Computed values

In-Ga-Zn oxide (amorphous, 1:1:2 metal atomic ratio), O atom (bonded to 1 In, 1 Ga and 2 Zn; 3.99 Å from the defect) at interstitial H (charge -1; as H on metal; nearest metals Zn at 1.6 Å, Ga at 1.8 Å, Zn at 2.9 Å, Ga at 3.0 Å and Ga at 3.3 Å) / HSE06 on r2SCAN geometries (remark: such values missed their lab check; a learned potential made the glass; usually not the lowest form at this charge; includes a lasting rearrangement of the glass) / ¹⁷O quadrupolar coupling constant C_Q 3.23 MHz
amorphous InGaZnO4 of low density (5.24 g/cm³), O atom (bonded to 2 In and 1 Ga; 3.97 Å from the defect) at an O vacancy holding two H (charge 0; as two H on metals; the missing O was bonded to 1 In, 1 Ga and 1 Zn; nearest metals Ga at 1.7 Å, Zn at 2.0 Å, In at 2.6 Å, Zn at 3.0 Å and In at 3.6 Å) / DFT (r2SCAN) (remark: such values missed their lab check; a learned potential made the glass; includes a lasting rearrangement of the glass) / ¹⁷O quadrupolar coupling constant C_Q 6.02 MHz / quadrupolar asymmetry parameter ηQ 0.82